Compound, Space group, Case, Functional, Result, experiment
Hg3CdO4, P-43m, -, r²SCAN, crystal density 9.25 g/cm3; energy relative to competing phases 154 meV atom⁻¹; DOS at E_F 0.04 per eV per atom, -
PtS₂, P2/m, -, vdW-DF-cx, crystal density 7.11 g/cm3; energy relative to competing phases 182 meV atom⁻¹, "PtS2 (hexagonal, P-3m1): density = 7.66 g/cm³ (powder)"
Au₁₀CaK, Pmmm, -, r²SCAN, crystal density 13.49 g/cm3; energy relative to competing phases 9 meV atom⁻¹; E_coh per atom 3.41 eV atom⁻¹; DOS at E_F 0.26 per eV per atom, -
Si₂Th, P6/mmm, -, r²SCAN, crystal density 7.82 g/cm3; energy relative to competing phases -28 meV atom⁻¹; E_coh per atom 5.71 eV atom⁻¹; DOS at E_F 0.43 per eV per atom, "density = 7.78 g/cm³ (β, hexagonal, theoretical (X-ray) density)"
HfMg₄N₄, R3̄m, -, r²SCAN, crystal density 5.40 g/cm3; E_coh per atom 4.74 eV atom⁻¹, -
AuLi, P4/mmm, -, GGA-PBEsol, crystal density 11.71 g/cm3; energy relative to competing phases -28 meV atom⁻¹; DOS at E_F 0.21 per eV per atom, -
NdRhGe3, I4mm, -, r²SCAN, crystal density 7.95 g/cm3; energy relative to competing phases -4 meV atom⁻¹; DOS at E_F 0.29 per eV per atom, -
Na₃S₃SbSe, R3c, -, r2SCAN+rVV10, crystal density 3.22 g/cm3; energy relative to competing phases -1 meV atom⁻¹; E_coh per atom 3.19 eV atom⁻¹, -
BeSiN2, Pmc21, -, r2SCAN+rVV10, crystal density 3.27 g/cm3; energy relative to competing phases -146 meV atom⁻¹; E_coh per atom 6.03 eV atom⁻¹, "BeSiN2 (wurtzite, P63mc): density = 3.24 g/cm³ (calculated from lattice parameters, X-ray)"
Na₂PdTe₂, Immm, treated as non-magnetic, r2SCAN+rVV10, crystal density 5.06 g/cm3; E_coh per atom 3.11 eV atom⁻¹; DOS at E_F 0.056 per eV per atom, -
Al₂B₂Mn₂Ni, P2/m, -, r²SCAN, crystal density 5.66 g/cm3; energy relative to competing phases 63 meV atom⁻¹; E_coh per atom 4.82 eV atom⁻¹; DOS at E_F 0.30 per eV per atom, -
gamma′-O₅V₂, -, -, r2SCAN+U, crystal density 3.13 g/cm3; energy relative to competing phases 19 meV atom⁻¹, "O5V2 (α, Pmmn): density = 3.4 g/cm³"
As₂SbSn₂, R3̄m, -, vdW-DF3-opt2, crystal density 6.61 g/cm3; energy relative to competing phases 72 meV atom⁻¹; DOS at E_F 0.48 per eV per atom, -
CdMgN₁₂Zr₈, P2/m, -, r²SCAN, crystal density 5.94 g/cm3; E_coh per atom 6.39 eV atom⁻¹, -
La₃Mg₂P₂Se₂, R3̄m, -, r2SCAN+rVV10, crystal density 5.10 g/cm3; energy relative to competing phases 43 meV atom⁻¹; E_coh per atom 4.85 eV atom⁻¹; DOS at E_F 0.46 per eV per atom, -
LiGa6Ge, R-3m, no spin, r2SCAN+rVV10, crystal density 5.12 g/cm3; E_coh per atom 3.10 eV atom⁻¹, -
O₁₂ReSm₆, P2₁/c, -, r²SCAN, crystal density 7.64 g/cm3; energy relative to competing phases 27 meV atom⁻¹, -
FeS₂Zn, P4̄m2, -, r²SCAN, crystal density 3.97 g/cm3; energy relative to competing phases 37 meV atom⁻¹; E_coh per atom 3.73 eV atom⁻¹, -
Mn5Ti4O18, C2/m, -, r2SCAN+U, crystal density 4.48 g/cm3, -
Cu₇Ni₄O₁₄Ti₂V, C2/m, -, r2SCAN+U, crystal density 5.62 g/cm3; DOS at E_F 0.218 per eV per atom, -
TaNb2B2, P4/mbm, -, r²SCAN, crystal density 10.18 g/cm3; energy relative to competing phases -4 meV atom⁻¹; E_coh per atom 7.37 eV atom⁻¹; DOS at E_F 0.26 per eV per atom, -
RaNiO3, P4mm, -, r²SCAN, crystal density 8.70 g/cm3; E_coh per atom 4.44 eV atom⁻¹, -
Al₄As₇Ga₂LiSn, R3m, -, r²SCAN, crystal density 4.21 g/cm3; energy relative to competing phases 22 meV atom⁻¹; E_coh per atom 3.52 eV atom⁻¹, -
BeHg₄Se₅, I4̄, -, r2SCAN+rVV10, crystal density 7.70 g/cm3; energy relative to competing phases 35 meV atom⁻¹; E_coh per atom 2.38 eV atom⁻¹, -